First-principles data

Crystal	Symmetry	System	Method	Remark	Surface energy σ [J m-2]
Ir2ZnAl(110) surface	Fm-3m	6.3 Å film	r²SCAN	-	2.29
Sr2CuOsO6	I4/m	(100) surface, 10.7 Å film	r²SCAN	-	0.94
Ba4SnP(101) surface	P4/mmm	13.7 Å film	HISS+SOC	doubtful: it includes the strain energy of another functional's geometry	0.34
Nb5Mo	Cmmm	(010) surface, 6.8 Å film	LDA (VWN)	doubtful: it includes the strain energy of another functional's geometry	2.56
Zr2NbIn	P4/mmm	(110) surface, 12.4 Å film	HSE	doubtful: it includes the strain energy of another functional's geometry	1.77
Sc3RhPd2Ga3(10-10) surface	P-62m	19.0 Å film	r²SCAN	-	1.71
Pd3AuZn4	P4/mmm	(110) surface, 6.1 Å film	vdW-DF2	doubtful: it includes the strain energy of another functional's geometry	0.84
HfFe4Ge2(100) surface	P42/mnm	3.5 Å film	HSE12s	doubtful: it includes the strain energy of another functional's geometry	1.59